Simulation summary

With PBEsol, we obtain for the LiCdO2 (11-20) surface (R-3m) (4.8 Å thick) an E_surf of 1.0 J/m2.
Calculations on CsRbSnBr2I4 (Cm) with r2SCAN (remark: doubtful: it includes the strain energy of another functional's geometry) yield a formation energy of -1.3 eV per atom.
Calculations on the ordered W0.5Mo0.5 (0 1 0) surface (Cmmm) (9.0 Å thick) with LDA (remark: doubtful) yield an electronic DOS in a window of about ±0.2 eV centered on the Fermi energy of 0.971 states/eV per atom.
Calculations on the aragonite-type lanthanum borate (0 1 0) surface (7.6 Å thick) with PBE+D3 yield an E_vac − E_CBM of 2.5 eV.
Calculations on GeTiO3 (R-3) with PBEsol yield a V/N of 14 Å^3/atom.
With PBEsol, we obtain for NaCl (table salt) a lattice parameter a of 5.589 Å. When it is measured, a = 5.63 Å (X-ray diffraction).
Calculations on N substituting for O (N_{O}) (site 3 of 3) in RuIr3O8 (C2/m) (12.5% N doping) with TPSS yield an electronic DOS in a window of about ±0.4 eV centered on the Fermi energy of 0.434 states/eV per atom.
With PBE+D3(BJ), we obtain for GeSSe (P-3m1) an electronic DOS in a window of about ±0.4 eV centered on the Fermi energy of 0.218 states/eV per atom.
With PET-MAD-S 1.6 (machine-learned potential), we obtain for a neutral N vacancy (V_{N}) (site 1 of 2) in HfTi2N3 (Immm) (30-atom simulation cell, with respect to the elemental phases) a formation enthalpy of 2.9 eV.
With PBE, we obtain for the CdBeSeTe (11-20) surface (P3m1) (8.3 Å thick) a mean nearest-neighbour distance of 2.357 Å, a film thickness measured between the outermost atomic centers of 6.845 Å and a shortest interatomic distance d_min of 2.140 Å.
With PBEsol, we obtain for BaSrBi (Imm2) a lattice parameter a of 5.131 Å, a unit-cell parameter b of 5.180 Å, a c-axis lattice parameter of 18.39 Å, a ρ of 5.896 g/cm³, a mean nearest-neighbour distance of 3.478 Å and a shortest interatomic distance d_min of 3.439 Å.
Calculations on an atomically thin sheet of As2Se3 (arsenic selenide) (R-3m) (layer count 2) with PBE+D3 yield an E_vac − E_CBM of 4.7 eV.
Calculations on Sb substituting for Si (Sb_{Si}) in CrSiTe3 (chromium silicon telluride) (R-3) (1 out of 6) with rev-vdW-DF2 yield a lattice parameter a of 6.851 Å, a c-axis lattice parameter of 20.42 Å, a ⟨dNN⟩ (dopant site, 4-fold coordination) of 2.859 Å and a relative change in volume per atom of 1.169 %.
With r2SCAN+D3(BJ), we obtain for an atomically thin sheet of SiS2 (silicon disulfide) (P42/nmc) (layer count 3) an IP of 5.8 eV.
Calculations on the (1 0 0) surface plane of BiVO4 (BVO) (P4/nbm) (8.4 Å thick) with CHGNet 0.3.0 (machine-learned potential) yield an E_surf of 0.2 J/m2.
Calculations on neutral Ge on the Si site (Ge_{Si}) (site 2 of 3) in Sn2GeSi3N8 (Pm) (28-atom simulation cell, with respect to the elemental phases) with SevenNet-0 (machine-learned potential) yield a formation enthalpy of 2.1 eV.
Calculations on CuPt-ordered Ga0.5In0.5As (R3m) with r2SCAN+D3(BJ) (remark: doubtful: the gap is so narrow that the bands may be crossed or inverted) yield a calculated lowest direct band-gap energy E_dir of 0.126 eV. When Ga0.5In0.5As (alloy, F-43m) is measured, the band gap is 0.81 eV.
Calculations on Sb substituting for Cd (Sb_{Cd}) in MgCdSn2O6 (R3) (1 out of 4) with PBEsol yield a lattice parameter a of 5.439 Å, a c-axis lattice parameter of 14.43 Å, a ⟨dNN⟩ (dopant site, 6-fold coordination) of 2.313 Å and a relative change in volume per atom of 1.528 %.
Calculations on a neutral Ba vacancy in Ba2SrP2O8 (R-3m) (26-atom cell) with PBE0 (remark: doubtful: the k-mesh, or the interpolation on it, may be too coarse) yield a calculated E_LUMO − E_HOMO of 0.000 eV.
Calculations on Si substituting for Al in V3Al (Pm-3n) (1 in 8) with PBE yield a lattice parameter a of 4.804 Å, a ⟨dNN⟩ (dopant site, 12-fold coordination) of 2.623 Å and a relative change in volume per atom of -0.800 %.
With PBE, we obtain for the W5Mo (0 1 0) surface (Cmmm) (9.0 Å thick) an electronic DOS in a window of about ±0.2 eV centered on the Fermi energy of 0.714 states/eV per atom.
Calculations on the Pb3Se2Te (1 1 0) surface (I4/mmm) (6.2 Å thick) with PBE0@PBE yield an E_vac − E_CBM of 2.8 eV.
With optB86b-vdW, we obtain for the (010) surface of Nb2GeS (Imm2) (5.2 Å film) (remark: doubtful: it includes the strain energy of another functional's geometry) an E_surf of 2.3 J/m2.
Calculations on the wurtzite aluminum arsenide (10-10) surface (14.0 Å thick) with rSCAN yield a calculated lowest direct band-gap energy E_dir of 2.049 eV. In the lab, bulk AlAs (zincblende, F-43m) shows a smallest direct gap of 3.14 eV (300 K, transmission).